{"compound": "tetragonal Ba1 Ca1 Nb2 O6", "space_group": "No. 123", "system": "under uniaxial strain of +2.25% in the [100] direction", "method": "PBEsol", "atomic volume [Å^3/atom]": 13.2}
{"compound": "trigonal Co1 O2 Zn1", "space_group": "No. 156", "system": "P3m1-ordered, unlike-pair fraction 50%", "method": "MACE-MPA-0 (machine-learned potential)", "atomic volume [Å^3/atom]": 12.4}
{"compound": "orthorhombic N2 O1 Si2", "space_group": "No. 36", "method": "PBE0@PBE", "calculated E_g [eV]": 7.14}
{"compound": "rhombohedral Al1 B1 Ga2 P4", "space_group": "No. 160", "method": "PBEsol", "formation energy [eV atom⁻¹]": -0.27}
{"compound": "Ba2ZnWO6", "space_group": "Fm-3m", "method": "HSE06@PBE", "calculated lowest direct band-gap energy E_dir [eV]": 4.937}
{"compound": "tetragonal B2 Ga3 N5", "space_group": "No. 119", "method": "LDA", "orientationally averaged effective hole mass (harmonic average) [m0]": 0.517}
{"compound": "delta-WN", "space_group": "P-6m2", "method": "AM05+SOC", "density of electronic states g(E) within roughly 0.2 eV on either side of the Fermi level [states/eV per atom]": 0.543, "average Fermi velocity [10⁵ m/s]": 6.486}
{"compound": "tetragonal C1 Mn2 Re1 Sn1", "space_group": "No. 123", "system": "(001) biaxial strain, ε = +0.5%", "method": "PBEsol", "atomic volume [Å^3/atom]": 12.5}
{"compound": "monoclinic Hf1 N8 Ti7", "space_group": "No. 10", "system": "(100) biaxial strain, ε = -1%", "method": "PBEsol", "density of electronic states g(E) within roughly 0.4 eV on either side of the Fermi level [states/eV per atom]": 0.387, "strain-induced change in total energy [meV per atom]": 3.945, "direction-averaged in-plane stress σ_ip (positive for tension) [GPa]": -6.474}
{"compound": "orthorhombic B2 Co1 Mn3", "space_group": "No. 42", "method": "optB86b-vdW", "magnetic moment per atom [μB per atom]": 0.44}
{"compound": "YIn3N4", "space_group": "R-3m", "method": "PBE", "D_calc [g/cc]": 7.542, "average nearest-neighbor distance [angstrom]": 2.378, "length of lattice vector a [angstrom]": 3.389, "c lattice constant [angstrom]": 65.00, "mean In-site bond distance (CN = 6) [angstrom]": 2.377}
{"compound": "S1 Sb4 Se3 Te2", "system": "two-dimensional crystal", "method": "PBEsol", "conduction band minimum below the vacuum level [eV]": 4.82}
{"compound": "trigonal Mo1 S1 Te3 W1", "space_group": "No. 156", "method": "rev-vdW-DF2", "formation energy [eV atom⁻¹]": -0.33}
{"compound": "monoclinic Ge3 Ni2 Pd2 Si1", "space_group": "No. 6", "system": "(001) biaxial strain, ε = +1%", "method": "MACE-MPA-0 (machine-learned potential)", "atomic volume [Å^3/atom]": 14.7}
{"compound": "Si3C", "space_group": "R3m", "system": "at 20 GPa", "method": "r2SCAN", "remark": "doubtful: it relaxed to a cell whose proportions differ from the given one's by over 8%", "density of electronic states g(E) within roughly 0.2 eV on either side of the Fermi level [states/eV per atom]": 0.212, "average Fermi velocity [10⁵ m/s]": 9.616}
{"compound": "WTa3Se4Te4", "space_group": "P3m1", "method": "rVV10", "D_calc [g/cc]": 8.542, "average nearest-neighbor distance [angstrom]": 2.706, "length of lattice vector a [angstrom]": 3.572, "c lattice constant [angstrom]": 27.32, "mean Ta-site bond distance (CN = 6) [angstrom]": 2.755}